Computed values

At the HSEsol level, ordered Cs2Hg0.875Cd0.125IBr3 (Cm) shows a computed Eg^SOC of 3.39 eV, a ρ of 4.57 g/cm^3 and an E_compound − E_competing phases of 6 meV atom⁻¹. According to HSE06, LaLu31O32(O2)16 (Cm) has a computed Eg^SOC of 5.84 eV. According to r2SCANh, N1 O32 Sn3 Ti12 (C2) has a computed Eg^SOC of 2.51 eV, a ρ of 4.73 g/cm^3 and an E_compound − E_competing phases of 92 meV atom⁻¹. According to HSE06, LiAg7Ta4Nb4O24 (I4mm) has a computed Eg^SOC of 2.87 eV, a ρ of 7.48 g/cm^3 and an E_compound − E_competing phases of 45 meV atom⁻¹. According to HSEsol, Be1 Cd8 Mg7 Se8 Te8 (P1) has a computed Eg^SOC of 1.41 eV, a ρ of 4.85 g/cm^3 and an E_compound − E_competing phases of 93 meV atom⁻¹. At the r2SCANh level, ordered In0.0625Ga0.9375N (Im-3m) shows a computed Eg^SOC of 1.72 eV, a ρ of 7.57 g/cm^3 and an E_compound − E_competing phases of 480 meV atom⁻¹. According to HSEsol, Ba1 Cd12 Mg3 Te16 (I-43m) has a computed Eg^SOC of 1.54 eV, a ρ of 5.35 g/cm^3 and an E_compound − E_competing phases of 43 meV atom⁻¹. At the HSE06 level, ZnGe15Si16S48 (P1) shows a computed Eg^SOC of 2.93 eV. At the HSE06 level, Ga1 Lu8 O32 Y7 (Cm) shows a computed Eg^SOC of 5.32 eV. According to HSE06, LuY35Mo6O72 (P1) has a computed Eg^SOC of 3.62 eV. At the r2SCANh level, Ba4CdSn11O16 (Pm) shows a computed Eg^SOC of 1.58 eV, a ρ of 5.91 g/cm^3 and an E_compound − E_competing phases of 100 meV atom⁻¹. At the HSE06 level, O32 Pb8 Th1 Ti7 (Fmm2) shows a computed Eg^SOC of 2.49 eV, a ρ of 7.64 g/cm^3 and an E_compound − E_competing phases of 113 meV atom⁻¹.